Calculated properties

K2Sc2SnO6 (C2/m) by r²SCAN → electron effective mass along the b axis 0.51 m_e, conduction-band effective mass at 3° from the a axis 0.54 m_e, me* (3° from c*) 0.80 m_e
monoclinic NaTlInCl3 (No. 11) by r2SCAN+rVV10 → electron mass parallel to the c-axis 0.10 m_e, electron effective mass along the b axis 1.8 m_e, effective electron mass along a* 15 m_e
monoclinic SrLaNiTaO6 (No. 8) by r2SCAN+U → electron mass parallel to the c-axis 1.2 m_e, electron effective mass along the b axis 12 m_e
monoclinic Na5GaGe2 (No. 11) by r²SCAN → electron effective mass at 26° from [101] 0.13 m_e, electron effective mass along the b axis 0.16 m_e, electron effective mass at 4° from [10−1] 0.22 m_e
monoclinic KTlAgCl3 (No. 11) by r2SCAN+rVV10 → electron mass parallel to the c-axis 0.49 m_e, electron effective mass along the b axis 0.74 m_e
orthorhombic SrNiPdO4 (No. 74) by r2SCAN+U → electron mass parallel to the c-axis 0.75 m_e, electron effective mass along the b axis 0.94 m_e, electron effective mass along a 1.2 m_e
rhombohedral InS (No. 160) by r2SCAN+rVV10 → me* (∥ ab) 0.21 m_e, electron mass parallel to the c-axis 0.16 m_e; vs lab value: InS (orthorhombic, Pnnm): electron mass 0.4 m_e
rhombohedral ordered Cs0.5Rb0.5InI4 (No. 148) by r2SCAN+rVV10 → me* (∥ ab) 0.52 m_e, electron mass parallel to the c-axis 1.7 m_e
SrMnPF (P4/nmm) by r²SCAN → me* (∥ ab) 1.9 m_e
rhombohedral NaIn2UBr6 (No. 146) by r2SCAN+U → me* (∥ ab) 2.4 m_e, electron mass parallel to the c-axis 1.1 m_e
rhombohedral Ga2SnI6 (No. 146) by r2SCAN+rVV10 → me* (∥ ab) 0.70 m_e, electron mass parallel to the c-axis 5.3 m_e
orthorhombic AgNiF3 (No. 63) by r2SCAN+U → electron effective mass along the b axis 0.46 m_e, electron mass parallel to the c-axis 0.49 m_e, electron effective mass along a 0.52 m_e
monoclinic TlCeSn2Br8 (No. 10) by r2SCAN+U → effective electron mass m*e (∥ [101]) 6.9 m_e, electron effective mass at 4° from [10−1] 45 m_e
KAuF4 (I4/mcm) by r²SCAN → me* (∥ ab) 8.2 m_e, electron mass parallel to the c-axis 2.5 m_e
monoclinic Y2NiRhO6 (No. 12) by r2SCAN+U → electron effective mass along the b axis 2.6 m_e, effective mass of electrons at an angle of 2° to the crystallographic c axis 2.7 m_e, effective mass of conduction electrons along a direction inclined 2° to the reciprocal lattice vector a* 5.9 m_e
triclinic C8H8EuNO9 (No. 2) by r2SCAN+rVV10 → conduction-band effective mass 18° off the ac-plane normal 34 m_e